DFT results

- Nb-substituted 2H-MoSe2 (P63/mmc, 2% of Mo replaced, N_Nb = 3.2×10²⁰ cm⁻³), bulk layered crystal, periodic array of neutral dopants, at the undoped r2SCAN+rVV10 lattice: r²SCAN+rVV10 (remark: not checked against measurements) average linear lattice expansion if the cell were free to relax -0.023 %, lattice strain parallel to c on releasing the cell constraint -0.405 %, strain normal to the c axis if the cell were allowed to relax 0.168 %, doping-induced linear strain coefficient β (ε = βN) -0.71 Å^3, theoretical change in E_g due only to the lattice strain from the dopants -0.023 eV
- gaseous NbI4, name: niobium tetraiodide: ωB97X-D3(BJ) net Hirshfeld charge on the Nb atom 0.40 e, Hirshfeld partial charge on each iodine atom -0.10 e, unpaired spin population on niobium from Hirshfeld analysis 0.79, integrated spin density on each I atom (Hirshfeld partitioning) 0.05
- diamond cubic Si in Fd-3m, In on Si's site next to interstitial Si, charge 0, spin 1/2, about Cs symmetry, nucleus: Si with 3 Si at 2.34 to 2.35 Å and 1 In at 2.59 Å, 2.94 Å from the atom with the most spin: HSE06 (remark: probably depends on the cell's size; the isotropic part lacks core polarization) isotropic part of the ²⁹Si hyperfine tensor -35.2 MHz, axial spin-dipolar term b of the ²⁹Si A-tensor (A∥ = a_iso + 2b) -2.96 MHz
- gas-phase ion-pair formation e⁻ + IO → O⁻ + I⁺ + e⁻: ωB97M-V//ωB97X-D3(BJ) (remark: not checked against measurements) thermochemical threshold at 0 K 11.01 eV
- P21/c monoclinic phase of HfO2 with Y dopants at 6.25% of cation sites and charge-neutralizing O vacancies at 1.56% of sites, clamped to the polar phase's (001) plane at +3% biaxial strain, in its own lowest orientation, one quasi-random Hf30Y2O63 cell: r²SCAN+rVV10 mean BEC of Y 3.90 e, mean BEC of Hf 5.09 e, mean BEC of O -2.55 e
- tetragonal PtCd in #123, (001) top surface, current along [100], single crystal with fully diffuse surfaces: r²SCAN + a Boltzmann size-effect model (remark: not checked against measurements; its bulk resistivity comes from a calculation that missed its lab check) resistivity of a 5 nm wide square wire at 295 K 36.6 μΩ-cm, resistivity of a 10 nm wide square wire at 295 K 20.9 μΩ-cm, resistivity of a 20 nm wide square wire at 295 K 12.7 μΩ-cm
- clean NiAl(110) surface, surface Al atom (bonded to 6 Ni and 4 Al, and to O of the adsorbate; 0.1 Å above the adsorbate-free surface's top heavy atom) beside intact adsorbed H2O2, coverage 1.08 per nm²: r²SCAN on r²SCAN+rVV10 geometries (remark: at best metastable, as a reacted form is lower) ground-state q_Bader(Al) 1.75 e, Bader charge of Al with the core hole (hole charge included) 0.30 e
- Mn at the fcc Rh Σ9 (221)[1-10] symmetric tilt GB, substituting on the most open Rh site, one solute atom per 0.87 nm²: r2SCAN (remark: this method missed its lab check) E_seg relative to a substitutional site in bulk Rh (negative if bound) -0.04 eV
- Si(001)–SiO2 interface model 3, O atom (bonded to 2 Si at 1.56 to 1.75 Å with an angle of 136°; 2.3 Å from the defect's centre; 3.1 Å into the amorphous SiO2 from the interface) at interstitial H (charge -1; 4.5 Å into the amorphous SiO2 from the interface) in a stack: HSE06 (remark: one small model of the interface) q_IAO(O) in the ground state -0.94 e
- amorphous mixed oxide of indium, gallium and zinc in the atomic proportions 3:2:1, O atom (bonded to 2 In, 1 Ga and 2 Zn; to 2 In, 1 Ga and 1 Zn without the defect; 3.01 Å from the defect) at interstitial H (charge -1; as a hydroxyl; nearest metals Ga at 2.3 Å, Zn at 2.5 Å, Ga at 2.6 Å, In at 2.8 Å and In at 2.8 Å): r2SCAN (remark: such values missed their lab check; a learned potential made the glass; metals trap two of the electrons, and in HSE06 such forms are almost never as stable as charge +1; includes a lasting rearrangement of the glass) ¹⁷O quadrupole coupling C_Q (eQV_zz/h) 3.45 MHz, quadrupole asymmetry parameter η 0.64
- the reaction Co(CH2CHCH2)* → Co(CH2CHCH)* + H* on Co/Si-terminated CoSi(100): rev-vdW-DF2 d_TS(C-H), breaking bond 1.78 Å, magnitude of the TS imaginary frequency with the slab atoms held fixed 593 cm-1, q_ads(TS), net Bader charge -0.52 e, change in forward activation energy on including zero-point energy -0.12 eV
- Me-amd/Ru(10-15) adlayer system, 1.35 nm² cell, Me-amd: N,N'-dimethylacetamidinate: rev-vdW-DF2 (remark: not checked against measurements; at best metastable in rev-vdW-DF2; a forced packing, past saturation) adlayer formation energy per adsorbate at 5.9 nm⁻², from CH4(g), NH3(g) and H2(g) 5.08 eV
- formation of cyclo[CH2CH2CH2CH2CH]* and H* from cyclo[CH2CH2CH2CH2CH2]* on the HfN(100) facet with Hf/N termination: harmonic transition-state theory on optB88-vdW//rev-vdW-DF2 (remark: the same calculation in rev-vdW-DF2 missed its lab check on barriers; the program warned about an electronic state) base-10 logarithm of the forward reaction rate constant in s⁻¹ at 200 °C -0.1, base-10 logarithm of the forward reaction rate constant in s⁻¹ at 300 °C 2.0, base-10 logarithm of the forward reaction rate constant in s⁻¹ at 400 °C 3.5, log10 of the reverse rate constant in s⁻¹ at 300 °C, per site at unit coverages -1.6, log10 of the reaction probability per gas-surface collision at 300 °C -8.8
- monoclinic zirconium oxide in #14, Ni_Zr defect: DD-RSH-CAM (remark: this method missed its lab check) max. stable charge state q 2 e, lowest stable defect charge state -2 e
- cristobalite-like germanium(IV) selenide in #122, N_Se defect: r²SCAN+rVV10 Q_Bader(N), q = -1 -1.40 e
- the gas-phase dissociative ionization e⁻ + ScCp2 → ScCp⁺ + Cp + 2 e⁻: r²SCAN-D4//ωB97X-D3(BJ) (remark: not checked against measurements) thermochemical threshold at 0 K 9.84 eV
- clean molybdenum (110) surface, reaction MoO2Cl2 → MoOCl2* + O* at a full inhibitor layer of CF3COOH (bound by CF3COOH → C2OF3* + O* + ½ H2; 3.9 per nm²), 1.54 nm² cell, gas at 10 Pa: transition-state theory on rev-vdW-DF2//r²SCAN+rVV10 (remark: not checked against measurements; its electronic state is in doubt; the product can fall back, so it assumes a further step that takes 1 s; with estimated vibrations) log10 of the net rate per site in s⁻¹ at 250 °C, ignoring competing reactions -3.7, log10 of the net rate per site in s⁻¹ at 400 °C, ignoring competing reactions -6.1, log10 of the net rate per site in s⁻¹ at 550 °C, ignoring competing reactions -7.5
- freestanding (100)-oriented nonpolar Pbcn HfO2 thin film with a thickness of 8 cation layers, indexed on a 4.9 × 5.7 × 5.2 Å cell, bare: r²SCAN+rVV10 (remark: the same calculation in HSE06 missed its lab check; the k-mesh can miss a band edge) mean bulk-based ionization potential (IP) of the top and bottom surfaces 8.15 eV
- amorphous SiO2 film surface with an areal OH density of 4.1/nm², reaction [C4H6O2]H* + RuO4 → [C4H6O2]ORuO2(OH)* at a full inhibitor layer of butanoic acid (bound by nPrCOOH + OH* → C4H7O2* + H2O; 3.4 per nm²), 1.45 nm² cell: rev-vdW-DF2//r²SCAN+rVV10 (remark: not checked against measurements; one patch of a glass that a learned potential made; the slab has a lower form) E_TS − E(separated reactants) 0.62 eV, activation barrier relative to the adsorbed state 1.03 eV, final-state energy with products adsorbed, relative to reactants at infinite separation -1.10 eV
- Ru_W in free-standing monolayer 2H-WS2: dielectric-dependent range-separated hybrid r²SCAN q at E_F = E_VBM + E_g/2 0.00 e, upper limit of the stable charge-state range 2 e, lowest thermodynamically stable charge state -1 e
- h-BN-like Al0.75Sc0.25N with 2.08% Lu substitution on the cation sublattice, layers constrained to be planar, stress-free, one quasi-random Al35Sc12LuN48 cell: r²SCAN+rVV10 average QTAIM atomic charge of Al 2.51 e, average QTAIM atomic charge of Sc 1.88 e, average QTAIM atomic charge of Lu 1.91 e, average QTAIM atomic charge of N -2.34 e
- ScAl7N8 in Cm, Ti on Sc's site, an ordered alloy: r²SCAN with HSE06 band edges (remark: this method missed its lab check on levels) zero-phonon line for hole capture in charge state 0 4.14 eV, reorganization energy for hole capture by the q = 0 defect 0.69 eV, average phonon energy ⟨ħω⟩ for hole trapping at a defect of charge 0 85 meV, S (Huang–Rhys, lower bound) for h⁺ capture at q = 0 8.1, classical barrier height E_b for nonradiative h⁺ capture at q = 0 4.30 eV, FWHM at 300 K of the luminescence from hole capture by a centre of charge 0 0.59 eV
- cyclo[CH(SiCl3)CHCHCHCH] adsorbed on Ru/Si-terminated CsCl-type RuSi(110): RPBE//rev-vdW-DF2 (remark: the same calculation in rev-vdW-DF2 missed its lab check) surface binding energy of the adsorbate, E_b (negative if bound) 0.04 eV, formation energy relative to HCl(g), SiH4(g), CH4(g) and H2(g) 4.56 eV
- shorted FeCAP made of (001)-oriented Pca21 Hf0.5Zr0.5O2 and (111)-oriented, titanium-terminated TiN electrodes, 8 cation planes thick, ordered alloy, rock-salt TiN strained to fit the film, abrupt single-domain model, polarization counted from cubic fluorite, with 1/2 N added for each outermost cation at its top interface, at the bottom electrode: LDA on r²SCAN+rVV10 geometries (remark: the same calculation in r2SCAN+rVV10 missed its lab check; a band edge is near the Fermi level in r2SCAN+rVV10, so carriers may spill into the film; includes any change in the interface's bonding) electron barrier with polarization pointing away from the electrode minus that with it pointing toward the electrode 0.27 eV
- amorphous mixed oxide of indium, gallium and zinc in the atomic proportions 2:1:3, O atom (bonded to 1 Ga and 2 Zn; 2.78 Å from the defect) at an O vacancy (charge +2; the missing O was bonded to 2 In, 1 Ga and 1 Zn; nearest metals In at 2.4 Å, In at 2.5 Å, Zn at 2.6 Å, Ga at 2.8 Å and Zn at 2.9 Å): r2SCAN (remark: such values missed their lab check; a learned potential made the glass) ¹⁷O quadrupole coupling C_Q (eQV_zz/h) 4.71 MHz, quadrupole asymmetry parameter η 0.45
- AlF2(ads) → AlF(ads) + F(ads) on IrAl(110) with mixed Al/Ir termination: optB88-vdW//rev-vdW-DF2 (remark: this method puts whole depositions too far uphill) reaction energy with each species adsorbed separately 0.83 eV
- the gas-phase reaction SiCl4(py) → SiCl4 + pyridine, py: pyridine: PBE0-D3(BJ) (remark: a ligand is only loosely held) Si-N bond length to the leaving ligand in the reactant 3.351 Å, Σ(Wiberg-Mayer bond orders) to the leaving ligand 0.00, Bader charge of the leaving ligand in the reactant 0.01 e, D_e to unrelaxed fragments 20 kJ/mol
- GaN (gallium(III) nitride), Si_N defect, net spin 1 μB at charge +2 and 2 μB at charge +1, in a metastable form at charge +1: DD-r²SCAN (remark: it has rearranged away from the named sites; one charge is never the lowest (negative U); the same atoms are lower as another defect) (2+/1+) thermodynamic transition level above the valence band edge 2.55 eV, (2+/1+) thermodynamic transition level below the conduction band edge 1.14 eV [experimental value: GaN (P63mc): defect level below the conduction band 29 meV (for Si, donor, from zero-field 1s-2p transition energy taken as 3/4 of binding energy, magneto-optical 1s-2p+ absorption), defect level below the conduction band 0.0304 eV (for Si, donor, from 1s-2p transition at zero field, magneto-optical absorption)]
- F⁻-mediated splitting of Si(CH3)(OH)2-NHSiH3 (SiCN model cluster) at its Si–N bond under aqueous conditions, 3 further explicit waters, etchant at 1 mol/L, associative path: PBE0-D3(BJ)/SMD//B3LYP-D4 (remark: this method missed its lab check; ωB97M-V's Si-N barriers are far below those from measured etch rates) Δ‡G at 25 °C (greatest increase from the reactants or any preceding local minimum) 74.8 kJ/mol, base-10 logarithm of the per-bond Eyring rate in s⁻¹ at 25 °C and an etchant concentration of 1 mol L⁻¹ -0.3
- reaction Al(C2H5)2* + RhF6* → Al(C2H5)2F* + RhF5* on the Al/Rh-terminated RhAl(110) surface: optB88-vdW//rev-vdW-DF2 (remark: the same calculation in rev-vdW-DF2 missed its lab check; only an estimate, as no saddle converged; the top lies below the separated reactants or products) activation barrier from reactants adsorbed at infinite separation -1.23 eV
- GaMe3 adsorbed on hydroxylated rutile SnO2(110), with 4.7 terminal OH and 4.7 bridging OH per nm², coverage 0.78 per nm², intact: r²SCAN+rVV10 (remark: not checked against measurements; depends on the slab's thickness) adsorption energy, negative when adsorption is favourable -0.87 eV
- 3R-molybdenum(IV) sulfide in #160, N_S defect, on the 3a site with 3 Mo neighbours at a mean 2.40 Å: DD-RSH-CAM (remark: this method missed its lab check) max. stable charge state q 0.00 e, lowest stable defect charge state -1 e